Simulation summary

The reaction Hf* + F* + H2(g) → HfH* + HF(g) at a top Hf atom (originally bonded to 6 F) on HfF4(-111) (1.78 nm² cell) was studied in r²SCAN+rVV10 (remark: not checked against measurements), where its ligand uptake energy (negative = exothermic) equals 2.12 eV. Within r²SCAN on HSE06 geometries, the Sc–vacancy complex (ScZr–VO) in monoclinic ZrO₂ (charge 0, spin 1/2, on the O site with 3 Zr at a mean 2.09 Å, about C1 symmetry, nucleus: O with 3 Zr at 2.11 to 2.30 Å and 1 Sc at 2.22 Å, 4.44 Å from the atom with the most spin) (remark: in a test radical the isotropic part was over 25% off the all-electron value) is found to have a ¹⁷O hyperfine coupling (Axx + Ayy + Azz)/3 of -9.98 MHz and a ¹⁷O anisotropic hfi parameter (A∥ − a)/2 of -3.87 MHz. Sb on As's site at the As core of the 90° Shockley partial in GaAs (space group F-43m) (Burgers vector 1/6⟨112⟩, line along ⟨110⟩, glide plane (111), core structure: glide set, with the double-period reconstruction, one defect per 16.0 Å of line) was studied in r2SCAN (remark: this method missed its lab check in Si), where its segregation energy to the dislocation with EF at VBM + 0.2 eV, sign chosen so that positive means attraction equals 0.35 eV and its segregation energy to the dislocation with EF at VBM + 0.82 eV, sign chosen so that positive means attraction equals 0.72 eV. Al on Ga's site (charge 0; 2.1 Å into the amorphous InGa3Zn2O8 from the interface; nearest its centre are Al at 0.0 Å, O at 1.8 Å and O at 1.8 Å) in a stack of a-Al₂O₃/a-InGa₃Zn₂O₈ stack was studied in PBEsol on HSE06 geometries (remark: atoms' shifts narrowly missed their lab check; one small model of the interface), where its defect-induced O 1s core-level binding energy shift (initial-state approximation, single atom at 1.8 Å from the defect centre, 3rd highest in value of 3 groups there) equals -0.32 eV, its initial-state contribution to the defect-induced O 1s binding-energy shift ΔEB of an individual atom 1.8 Å from the defect center (algebraically 2nd highest of 3 distinct shifts at that distance) equals -0.20 eV, its initial-state O 1s binding-energy shift caused by the defect (mean over 2 atoms 1.8 Å from the defect's centre, the highest in value of 3 sorts there) equals -0.14 eV, its initial-state contribution to the defect-induced O 1s binding-energy shift of an atom 2.7 Å from the defect's center equals 0.00 eV, its initial-state contribution to the defect-induced Ga 2p binding-energy shift of an atom 3.0 Å from the defect's center equals 0.04 eV and its initial-state contribution to the defect-induced Zn 2p binding-energy shift of an atom 3.0 Å from the defect's center equals 0.03 eV. Within HISS, a V_N–S pair near the SiO₂/GaN heterointerface on the polar faces (1.3 Å into the GaN from interface 1, the Ga face, (0001), of GaN against SiO2) (remark: one site in one model; the defect moves or rebonds away from this site; includes a wider rearrangement of the stack; a lower state of another sort isn't counted; its rebonding leaves an atom further out short of a bond; not checked against measurements) is found to have a passivation reaction energy (negative if exothermic) exchanging atoms with orthorhombic S8 (Fermi level at mid-gap of GaN) of -2.24 eV and a passivation reaction energy (negative if exothermic) from H2S, releasing H2 (Fermi level at mid-gap of GaN) of -1.75 eV. Within r²SCAN+rVV10, the reaction Zn-O + CH3OH → Zn-OCH3 + H-O of one molecule with one Zn-O bond in Zn₂SiO₄ (amorphous) (at one 2.11 Å bond picked as typical, with the attacked Zn bonded to 4 O, and the leaving O to 1 Si and 3 Zn at angles of 83°, 85° and 125° to the bond, in the product) (remark: a learned potential made the glass; other bonds change too) is found to have a d(Zn–O) between the attacked and leaving atoms of 2.63 angstrom, a Zn(attacked)–O(molecule) distance of 1.97 angstrom, a r(O_mol···H_transferred) of 3.18 angstrom and a distance between the leaving O and the transferred H of 1.00 angstrom. The etch step (*O)3SiCl + H2O(g) → (*O)2SiCl(OH) + *OH (H2O breaking the Si-O back bond) on hydroxylated (101) face of α-cristobalite (SiO₂) bearing 4.9 Q³ silanols per nm² (1.63 nm² cell) was studied in HSE06-D3(BJ)//r²SCAN+rVV10 with a ωB97M-V cluster correction (remark: not checked against measurements), where its E_ads = E(surface + reactant) − E(surface) − E(reactant) equals -0.73 eV. Within r2SCAN, an O atom (bonded to 3 Ga; 3.69 Å from the defect) (the lower in shift of 2 such) at interstitial H (charge -1; as H on metal; nearest metals Ga at 1.5 Å, Ga at 2.6 Å, Ga at 3.4 Å, Ga at 3.4 Å and Ga at 3.5 Å) in a-Ga₂O₃ (remark: not checked against measurements; a learned potential made the glass; usually not the lowest form at this charge; without the cell's charged background, about 0.2 eV higher per unit of positive charge; with the core hole its sign may differ) is found to have an initial-state ΔBE(O 1s) vs. the O mean in the defect-free film of -0.19 eV and an initial-state O 1s core-level binding energy shift relative to the same atom in the defect-free structure of 0.02 eV. a fluorine adatom on hafnium (0001) was studied in PBEsol (remark: not checked against measurements), where its E_ads (vs. isolated atom, negative = bound) equals -6.750 eV. Within HSE06 ΔSCF on r²SCAN+rVV10 geometries, a Cl atom (in Cl2HSi; bonded to Si; Cl-Si 2.07 Å) of reacted SiHCl3 (split into Cl2HSi (on O) and Cl (on Zn)) on fluorinated wurtzite ZnO(10-10), with 11.9 F per nm² (coverage 0.75 per nm²) (remark: not checked against measurements; the surface is metastable, as it has a lower form; other products may be lower) is found to have a Cl 2p3/2 BE shift (reference: Cl attached to Si in SiHCl₃ vapor) of 0.51 eV. Vacancy-mediated Sn diffusion in TaC (space group Fm3̄m, No. 225) (on C's site, paired with a vacancy of C) was studied in RPBE on r²SCAN geometries (remark: the same calculation in r2SCAN missed its lab check), where its Ea for diffusion at constant cv equals 2.84 eV. An O atom (bonded to 3 In and 1 Zn; 3.91 Å from the defect) at an O vacancy (charge +2; the missing O was bonded to 2 In and 1 Zn; nearest metals In at 2.1 Å, Zn at 2.4 Å, In at 3.0 Å, Zn at 3.0 Å and In at 3.2 Å) in amorphous oxide of In and Zn in the atomic ratio 2:1 was studied in r2SCAN (remark: not checked against measurements; a learned potential made the glass; includes a lasting rearrangement of the glass; without the cell's charged background, about 0.2 eV higher per unit of positive charge; with the core hole its sign may differ), where its initial-state ΔBE(O 1s) vs. the O mean in the defect-free film equals -0.08 eV and its initial-state O 1s core-level binding energy shift relative to the same atom in the defect-free structure equals 0.18 eV. The Nb–F complex (Nb_Hf–Fᵢ) in monoclinic HfO₂ (space group P2₁/c, No. 14) (charge -2, spin 1, about C1 symmetry, nucleus: Hf with 7 O at 2.00 to 2.32 Å, 3.8 Å from the atom with the most spin) was studied in HSE06, where its net spin within the atom's Voronoi cell equals 0.014 electrons and its d-orbital spin population in the atom's PAW sphere equals 0.013 electrons. Within transition-state theory on r²SCAN+rVV10, the reaction As-As + HCl → As-Cl + H-As of one molecule with one As-As bond in As₂Se₃ (amorphous) (at one 2.5 Å bond picked as typical, with the attacked As bonded to 2 Se and 1 As, and the leaving As to 2 Se and 1 As at angles of 89° and 101° to the bond) (remark: not checked against measurements; a learned potential made the glass; the highest of 2 saddles; no tunnelling or back reaction) is found to have a log10 of the attempt frequency in s⁻¹ at 25 °C, including the zero-point energy factor of 12.4, a log10 of the first-order rate constant in s⁻¹ at 400 °C for a molecule adjacent to the bond of 5.9, a common logarithm of the rate per bond in s⁻¹ at sorption equilibrium with 1 bar of gas at 400 °C of -3.1, a log10 of the attempt frequency in s⁻¹ at 400 °C, including the zero-point energy factor of 12.4, a log10 of the first-order rate constant in s⁻¹ at 900 °C for a molecule adjacent to the bond of 8.7 and a common logarithm of the rate per bond in s⁻¹ at sorption equilibrium with 1 bar of gas at 900 °C of 0.6. A C atom (in C6H16NSi; bonded to 3 H and C; one of 4 alike) of reacted SiH3(NiPr2) (split into C6H16NSi (on Cu) and H (on Cu)) on bare Cu(100) (coverage 0.99 per nm²) was studied in r²SCAN ΔSCF on r²SCAN+rVV10 geometries (remark: its lab check passed, but had no case like this; other products may be lower; the hole is probably overscreened in this small cell; a charge-transfer final state, so the main line may lie higher), where its C 1s core-level binding energy relative to EF (calibrated against one experimental peak) equals 284.97 eV. A Zn atom (bonded to 4 O; 2.80 Å from the defect) at an O vacancy (charge +2; the missing O was bonded to 1 Ga and 3 Zn; nearest metals Ga at 2.2 Å, Zn at 2.7 Å, Zn at 2.8 Å, Zn at 2.8 Å and Zn at 3.1 Å) in amorphous oxide of Ga and Zn in the atomic ratio 1:1 was studied in LAK on r²SCAN geometries (remark: such values missed their lab check; a learned potential made the glass; includes a lasting rearrangement of the glass), where its ⁶⁷Zn NMR quadrupolar coupling parameter C_Q equals -13.1 MHz. Within RPBE//r²SCAN+rVV10, the reaction Cu(N2H4)* + Cl* → Cu vacancy + CuCl(N2H4)(g) at a top Cu atom (originally bonded to 3 Cl) on CuCl(110) slab (1.60 nm² cell) (remark: not checked against measurements; the whole slab distorted, so it may not be the real surface) is found to have an energy change on desorption of the etch product of 0.45 eV. Within r2SCAN, interstitially incorporated Co in amorphous ZnSnO₃ (charge +3, mean over cells' lowest sites) (remark: this method missed its lab check; a learned potential made the glass) is found to have a nearest-neighbor distance of Co of 1.84 angstrom. Au replacing Zn (AuZn) in ordered Mg₀.₂₅Zn₀.₇₅Se (space group P4̄3m, No. 215) (an ordered alloy) was studied in HSE06 (remark: a lower state may be missing), where its free-to-bound emission linewidth at room temperature (electron capture in charge state 0) equals 0.29 eV. The reaction HF(g) → HF(surface, split or whole) on GaN(101̄0) terminated by one NH₂ per top Ga and one H per top N, loaded with 2.0 HF/nm² (0.99 nm² cell) was studied in rev-vdW-DF2//r²SCAN+rVV10 (remark: not checked against measurements), where its coverage-averaged reaction energy, 0 → this coverage equals -1.35 eV and its mean reaction energy between 1.0 nm⁻² and this coverage equals -1.42 eV. Within HSE06 on r²SCAN geometries, an O atom (bonded to 4 In at 2.14 to 2.26 Å) in amorphous oxide of In and Zn in the atomic ratio 5:1 (defect-free, quenched sample 6) (remark: such values missed their lab check; a learned potential made the glass) is found to have a nuclear quadrupole coupling constant C_Q of ¹⁷O of 2.73 MHz. Within RPBE//rev-vdW-DF2, HCHO(ads) → CH₂(ads) + O(ads) on Mo(110) at a CO precoverage of 12.5 nm⁻² (1.12 nm² cell) is found to have a reverse barrier referenced to the products adsorbed separately of 2.03 eV and a ΔΔE_TS (covered − clean, each vs. gas phase) of 2.85 eV. Within r²SCAN+rVV10, the reaction Ti* + 4 F* + HNMe2(g) → Ti vacancy + TiF3(NMe2)(g) + HF(g) at a top Ti atom (originally bonded to 4 O and 2 F) on fluorinated anatase TiO₂(101) (10.3 F nm⁻²) (1.16 nm² cell) (remark: this method missed its lab check on which materials etch) is found to have a net reaction energy per atom removed of 4.41 eV. Within transition-state theory on PBEsol with r²SCAN+rVV10's prefactor, a single Ag adatom at an A step (with a square microfacet) of Al(111) (remark: the same calculation in r2SCAN+rVV10 missed its lab check on barriers; only a scale, as the barrier is under 3 kT) is found to have a hop frequency per pathway on the terrace at 25 °C of 7e+10 s⁻¹, a hop frequency per pathway on the terrace at 100 °C of 1.3e+11 s⁻¹, a hop frequency per pathway on the terrace at 250 °C of 2.5e+11 s⁻¹ and a hop frequency per pathway on the terrace at 400 °C of 3.7e+11 s⁻¹.